- rhombohedral lanthanum aluminate, Si–vacancy complex (Si_Al–V_O), charge state +1: DFT-r2SCAN (remark: such values missed their lab check) initial-state contribution to the O 1s XPS binding-energy shift from the pristine crystal, averaged over 4 atoms 2.1 Å from the defect centre 0.60 eV, initial-state O 1s core-level binding energy shift relative to the pristine crystal for an atom 2.8 Å from the defect center 0.51 eV, initial-state contribution to the O 1s XPS binding-energy shift from the pristine crystal, averaged over 2 atoms 3.3 Å from the defect centre 0.26 eV, initial-state contribution to the O 1s XPS binding-energy shift from the pristine crystal, averaged over 2 atoms 3.4 Å from the defect centre 0.29 eV
- monoclinic hafnium oxide, Lu–vacancy complex (Lu_Hf–V_O), charge state -1, at the O site coordinated by 4 Hf at 2.14–2.25 Å: DFT-r2SCAN (remark: such values missed their lab check) initial-state O 1s core-level binding energy shift relative to the pristine crystal for an atom 2.2 Å from the defect center -0.31 eV, initial-state O 1s core-level binding energy shift relative to the pristine crystal for an atom 2.3 Å from the defect center -0.24 eV, initial-state O 1s core-level binding energy shift relative to the pristine crystal for an atom 2.4 Å from the defect center -0.51 eV, initial-state O 1s core-level binding energy shift relative to the pristine crystal for an atom 2.8 Å from the defect center -0.60 eV, initial-state O 1s core-level binding energy shift relative to the pristine crystal for an atom 2.9 Å from the defect center -0.43 eV, initial-state O 1s core-level binding energy shift relative to the pristine crystal for an atom 3.1 Å from the defect center -0.14 eV
- cubic Y2O3 (space group Ia-3), Zr on Y's site next to interstitial H, charge 0, on the Y site with 6 O at 2.28 Å: DFT-r2SCAN (remark: such values missed their lab check) initial-state O 1s core-level binding energy shift relative to the pristine crystal for an atom 0.9 Å from the defect center 0.28 eV, initial-state O 1s core-level binding energy shift relative to the pristine crystal for an atom 2.4 Å from the defect center 0.36 eV, initial-state O 1s core-level shift (CLS, binding-energy scale) from the perfect lattice for one atom in the shell 2.8 Å from the defect center, ranked 3rd of the shell's 3 site classes by decreasing value -0.11 eV, initial-state O 1s core-level binding energy shift relative to the pristine crystal for an atom 2.8 Å from the defect center (2nd highest value among 3 inequivalent site types at that distance) -0.03 eV, initial-state O 1s core-level binding-energy shift relative to the perfect crystal (single atom 2.8 Å from the defect center, highest value among 3 inequivalent sites at that distance) 0.38 eV, initial-state O 1s core-level binding energy shift relative to the pristine crystal for an atom 3.3 Å from the defect center 0.37 eV
- monoclinic ZrO2 (space group P21/c), Mg on Zr's site next to Ti on Zr's site, charge 0: DFT-r2SCAN (remark: such values missed their lab check) initial-state O 1s core-level binding energy shift relative to the pristine crystal for an atom 0.7 Å from the defect center 0.15 eV, initial-state O 1s core-level binding energy shift relative to the pristine crystal for an atom 2.3 Å from the defect center 0.13 eV, initial-state O 1s core-level binding-energy shift relative to the perfect crystal (single atom 2.4 Å from the defect center, lower value of the 2 inequivalent sites at that distance) -0.40 eV, initial-state O 1s core-level binding energy shift relative to the pristine crystal for an atom 2.4 Å from the defect center (higher value of 2 inequivalent site types at that distance) 0.16 eV, initial-state O 1s core-level binding energy shift relative to the pristine crystal for an atom 2.8 Å from the defect center 1.96 eV, initial-state O 1s core-level binding energy shift relative to the pristine crystal for an atom 2.9 Å from the defect center -0.25 eV
- ordered Hf₀.₅Zr₀.₅O₂ (space group Pc), Mg–Ti complex (Mg_Hf–Ti_Hf), polar orthorhombic, layer-by-layer Hf/Zr ordering on (001), defect charge 0: DFT-r2SCAN (remark: such values missed their lab check) initial-state O 1s core-level binding energy shift relative to the pristine crystal for an atom 4.8 Å from the defect center 0.16 eV
- hexagonal lanthanum oxide (space group P3̄m1), Al–Ge complex (Al_La–Ge_La), charge state -3: DFT-r2SCAN (remark: such values missed their lab check) initial-state O 1s core-level binding energy shift relative to the pristine crystal for an atom 0.9 Å from the defect center -0.47 eV, initial-state O 1s core-level binding energy shift relative to the pristine crystal for an atom 2.8 Å from the defect center -0.06 eV, initial-state O 1s core-level binding-energy shift relative to the perfect crystal (single atom 3.0 Å from the defect center, lower value of the 2 inequivalent sites at that distance) -0.59 eV, initial-state O 1s core-level binding energy shift relative to the pristine crystal for an atom 3.0 Å from the defect center (higher value of 2 inequivalent site types at that distance) -0.16 eV, initial-state O 1s core-level binding energy shift relative to the pristine crystal for an atom 3.3 Å from the defect center 0.49 eV, initial-state O 1s core-level binding-energy shift relative to the perfect crystal (single atom 3.6 Å from the defect center, lower value of the 2 inequivalent sites at that distance) -0.58 eV
- zircon-type hafnium silicate, La–P complex (La_Hf–P_Si), charge state 0: DFT-r2SCAN (remark: such values missed their lab check) initial-state contribution to the O 1s XPS binding-energy shift from the pristine crystal, averaged over 2 atoms 1.4 Å from the defect centre 0.67 eV, initial-state contribution to the O 1s XPS binding-energy shift from the pristine crystal, averaged over 2 atoms 2.5 Å from the defect centre -0.51 eV, initial-state contribution to the O 1s XPS binding-energy shift from the pristine crystal, averaged over 2 atoms 2.8 Å from the defect centre 0.91 eV, initial-state contribution to the O 1s XPS binding-energy shift from the pristine crystal, averaged over 2 atoms 2.9 Å from the defect centre -0.44 eV, initial-state contribution to the O 1s XPS binding-energy shift from the pristine crystal, averaged over 2 atoms 3.8 Å from the defect centre -0.36 eV, initial-state contribution to the O 1s XPS binding-energy shift from the pristine crystal, averaged over 2 atoms 4.5 Å from the defect centre 0.06 eV
- α-Al2O3 (space group R-3c), Y on Al's site next to Zn on Al's site, charge -1: DFT-r2SCAN (remark: such values missed their lab check) initial-state O 1s core-level binding energy shift relative to the pristine crystal for an atom 3.0 Å from the defect center -1.11 eV, initial-state O 1s core-level binding energy shift relative to the pristine crystal for an atom 3.1 Å from the defect center -0.76 eV, initial-state O 1s core-level binding energy shift relative to the pristine crystal for an atom 3.2 Å from the defect center -0.59 eV, initial-state O 1s core-level binding energy shift relative to the pristine crystal for an atom 3.4 Å from the defect center -0.59 eV